Calculated properties

When Mg4Sc4ZnCu (Cmmm, #65) is calculated with HSE06 hybrid DFT (remark: doubtful), the mixing energy relative to Mg2Sc2Cu and Mg2Sc2Zn in the I4/mmm structure is 6.260 meV atom⁻¹.